DFT results

r2SCAN ΔSCF predicts that a Zn atom (neighbours O at 1.95, 1.99, 2.01 and 2.01 Å; nearest metal In at 3.07 Å; 2.89 Å from the defect) at an O vacancy (charge +2; the missing O was bonded to 2 In and 1 Ga; nearest metals In at 1.4 Å, In at 2.5 Å, Zn at 2.9 Å, Ga at 3.0 Å and Zn at 3.3 Å) in amorphous oxide with a metal composition of In:Ga:Zn = 5:1:3 (remark: not checked against measurements; a learned potential made the glass; includes a lasting rearrangement of the glass; without the cell's charged background, about 0.2 eV higher per unit of positive charge) has a core-level Zn 2p binding-energy shift (relative to its element's mean in the defect-free film) of -0.22 eV.
HSE06 ΔSCF on r2SCAN geometries predicts that a Zn atom (neighbours O at 1.91, 1.91 and 2.06 Å; H at 1.64 Å; nearest metal Ga at 3.01 Å; 1.64 Å from the defect) at an O vacancy with one H 2.6 Å away (charge -1; as H on metal; the missing O was bonded to 3 In and 1 Zn; the metals nearest to the vacant site are Ga at 1.7 Å, In at 1.7 Å, In at 2.5 Å, In at 2.9 Å and Zn at 3.2 Å) in amorphous oxide with a metal composition of In:Ga:Zn = 4:1:1 (remark: not checked against measurements; a learned potential made the glass; metals trap two of the electrons, and in HSE06 such forms are almost never as stable as charge +1; without the cell's charged background, about 0.2 eV higher per unit of positive charge) has a core-level Zn 2p binding-energy shift (relative to its element's mean in the defect-free film) of -0.37 eV.
LAK ΔSCF on r2SCAN geometries gives a Zn atom (with a share of the trapped electrons; neighbours O at 1.96, 1.96 and 2.13 Å; nearest metal In at 2.61 Å; 4.0 Å from the defect) at interstitial H (charge -1; as a hydroxyl; nearest metals Zn at 2.3 Å, Zn at 2.3 Å, Zn at 2.5 Å, Zn at 2.5 Å and In at 2.6 Å) in amorphous In-Zn-O with In:Zn = 1:5 (remark: not checked against measurements; a learned potential made the glass; it may ionize in a larger cell; metals trap two of the electrons, and in HSE06 such forms are almost never as stable as charge +1; without the cell's charged background, about 0.2 eV higher per unit of positive charge) a core-level Zn 2p binding-energy shift (relative to its element's mean in the defect-free film) of 0.04 eV.
LAK ΔSCF on r2SCAN geometries gives a Zn atom (neighbours O at 1.92, 1.97, 2.20 and 2.48 Å; H at 1.66 Å; nearest metal Zn at 2.75 Å; 1.66 Å from the defect) at an O vacancy holding one H (charge +1; as H on metal; the missing O was bonded to 5 Zn; nearest metals Zn at 1.9 Å, Zn at 2.0 Å, Zn at 2.1 Å, Zn at 2.4 Å and Zn at 2.5 Å) in amorphous In-Zn-O with In:Zn = 1:2 (remark: not checked against measurements; a learned potential made the glass; without the cell's charged background, about 0.2 eV higher per unit of positive charge) a core-level Zn 2p binding-energy shift (relative to its element's mean in the defect-free film) of 0.26 eV.